PBEsol gives InGaO$_{3}$ [No. 155] a mass density of 6.886 g/cm3, an average nearest-neighbour interatomic distance of 2.031 Å, a lattice parameter a of 5.284 Å, a cell parameter along the c axis of 13.92 Å and a ⟨d$_{NN}$⟩ (O site, 4-fold coordination) of 2.106 Å.
r2SCAN gives Sn$_{2}$CGe [No. 156] (+2% strain applied along the [0001] axis) a DOS near E$_{F}$ (about ±0.2 eV) of 0.225 states/eV per atom and a mean carrier speed at the Fermi energy of 4.043 10⁵ m/s.
Stillinger-Weber (force field) predicts that CdHgSeTe [No. 156] (-1% strain applied along the [0001] axis) (remark: without LO-TO splitting) has a maximum zone-center phonon frequency (no LO-TO splitting) of 241 cm-1.
vdW-DF-cx gives orthorhombic CaBr$_{2}$ (-1.2% equibiaxial strain in (100)) a hole eff. mass (directional harmonic avg.) of 1.020 m₀, a total energy per atom referenced to zero strain of 0.904 meV atom⁻¹ and an average in-plane normal stress (+ tensile, − compressive) of -0.382 GPa.
PBE predicts that GaAlO3 [Cm] (-2% biaxial strain in the (010) plane) has a total energy per atom referenced to zero strain of 10.31 meV atom⁻¹ and an average in-plane normal stress (+ tensile, − compressive) of -7.845 GPa.
revTPSS gives NbMoN$_{2}$ [No. 156] ([1$\bar{1}$00], [0001] shear strain component = +1.5%) a DOS near E$_{F}$ (about ±0.2 eV) of 0.322 states/eV per atom.
r2SCAN predicts that Sr$_{2}$Ni$_{3}$O$_{5}$ [No. 71] has a largest atomic spin magnetic moment of 1.550 μB.
PET-OMat-S (machine-learned potential) gives GeSi$_{9}$ [No. 82] (remark: without LO-TO splitting) a maximum zone-center phonon frequency (no LO-TO splitting) of 499 cm-1.